compound, symmetry, system, method, remark, isotropic hyperfine parameter a for zirconium-91 [MHz]
monoclinic ZrO2, P21/c, "Ge on Zr's site next to Ge on Zr's site, charge +1, spin 1/2, about Ci symmetry, nucleus: Zr with 7 O at 2.02 to 2.72 Å, 2.72 Å from the atom with the most spin, mean of 2 alike", HSE06, the isotropic part is numerically unsure by about 3 MHz; the isotropic part lacks core polarization, 1.16